First-principles data

Ba3Ir(CN)3 [P63/m], electrons | r²SCAN+SOC (remark: The undoped crystal's own electrons and holes change the coefficient by 10 μV/K or more up to 10¹⁸ per cm³ at 600 K and up to 10¹⁹ at 900 K, and the second set's often at heavier doping and lower temperature too. Those values hang on the gap, and on giving electrons and holes the same relaxation time. r2SCAN usually makes a gap too narrow. HSE06 gives these bands a gap of 1.15 eV) | Seebeck coefficient at 600 K (doping 1e+21 per cm³) -44 μV/K
Sb2Se3 [C2/m], Gd on Sb's site, site 4i at 0.3 0 0.86, in the growth that favours it most | r²SCAN+rVV10 with HSE06 band edges | formation energy with Fermi level at valence band top (charge 0) 0.04 eV
Cs2Ni3S4 [P6_3/mmc], Sr dopant on a Cs site (Sr_Cs) | HSE06 (remark: further charges may be stable) | transition level above valence band (+1/0) 1.18 eV | transition level below conduction band (+1/0) 1.20 eV
Ni2Pd2Pt [Immm] | r2SCAN | field gradient's asymmetry (Pd) 0.34
Cu2HgS3SeSi [Cm] | r2SCAN | rms displacement along one axis at 298 K (Cu) 0.131 Å | rms displacement along one axis at 298 K (Hg) 0.143 Å | rms displacement along one axis at 298 K (Si) 0.086 Å | rms displacement along one axis at 298 K (Se) 0.098 Å | rms displacement along one axis at 298 K (S) 0.098 Å
AuMg8Pd2 [C2/m], 197Au Mössbauer spectrum | r2SCAN | quadrupole splitting (Au) -0.89 mm/s | field gradient Vzz (Au) -7.87 ×10²¹ V/m² | field gradient's asymmetry (Au) 0.65
NiPtZn [C2/m] | r²SCAN+SOC | orbital moments (spins along [1 0 0.44], Pt) 0.032 μB | orbital moments (spins along b, Pt) 0.028 μB
In2Te3 [Imm2] | r²SCAN+rVV10 | rms displacement along one axis at 298 K (In) 0.141 Å | rms displacement along one axis at 298 K (Te) 0.144 Å
Ni3Cu [Cmmm] | r²SCAN+SOC | magnetic anisotropy constant 0.022 MJ/m³ | magnetic anisotropy energy 0.0020 meV per magnetic atom
Ba2O16Zr7 [R-3], H in an interstitial position (H_i), in the growth regime where the defect forms most readily | r²SCAN with HSE06 band edges | formation energy with Fermi level in mid gap 0.58 eV
Mg2N3Nb [C2/c], Mg antisite on the Nb site (Mg_Nb), in the growth regime where the defect forms most readily | r²SCAN with HSE06 band edges | formation energy with Fermi level in mid gap 3.08 eV
rhombohedral BiI3(0001) on top of orthorhombic InS(010) | r²SCAN+rVV10 with HSE06 band edges | conduction offset (film less substrate) -0.12 eV
Cl3Zr [P6_3/mcm] | r²SCAN+D4 | formation energy -2.11 eV per atom [experiment: Cl3Zr (ZrI3 type): formation enthalpy -710 kJ/mol, or -1.84 eV/atom]
O8Sr2Te3 [C2/c], conduction electrons | HSE06+SOC | highest power factor over relaxation time (600 K) 20 ×10¹⁰ W/(m K² s) | highest power factor over relaxation time (900 K) 23 ×10¹⁰ W/(m K² s)
Ru(0001) on top of α-silicon nitride-structured Si3N4(10−10) | r²SCAN+rVV10 (remark: this method failed its lab check) | work of separation 2.32 J/m² | work of adhesion (at most twice the metal's surface energy) 2.32 J/m² | contact angle 107 degrees
Bi2PtY5 [Pnma] | r²SCAN+rVV10 | field gradient Vzz (Pt) 16.7 ×10²¹ V/m² | field gradient's asymmetry (Pt) 0.80
BiF6Na2 [P4_2/mnm] | r²SCAN shifted to the HSE06 gap | calculated onset above band gap 0.03 eV | onset of direct absorption at 10 per μm 1.60 eV | direct absorption at 589 nm 0.00 per μm | efficiency of an ideal solar cell 0.5 μm thick by direct absorption 11.4 %
IrRh3Zn [C2/m], 193Ir Mössbauer spectrum | r2SCAN | quadrupole splitting (Ir) -0.94 mm/s | field gradient Vzz (Ir) -5.84 ×10²¹ V/m² | field gradient's asymmetry (Ir) 0.54
glassy Se81As10Sb9 | HSE06 (remark: a learned potential made the glass; the network and its density may be an artifact of the potential) | calculated gap without tail states 2.153 eV
2D heterostructure arsenene/MgAl2Se4 | r²SCAN+rVV10 | interface dipole 0.101 eV
AuBaPdSb2 [P2_1/m], 197Au Mössbauer spectrum | r²SCAN+rVV10 | quadrupole splitting (Au) -0.45 mm/s | field gradient Vzz (Au) -4.28 ×10²¹ V/m² | field gradient's asymmetry (Au) 0.06
CaPtSn3 [I4mm] | r2SCAN | field gradient Vzz (Pt) -7.52 ×10²¹ V/m² | field gradient's asymmetry (Pt) 0.00
KPbPtBr6 [P1] | r²SCAN+rVV10 shifted to the HSE06 gap | onset of direct absorption at 10 per μm 2.89 eV
SrAuZn [C2/m] | r2SCAN | quadrupole coupling size (Au) 151 MHz | highest NQR line (Au) 77.9 MHz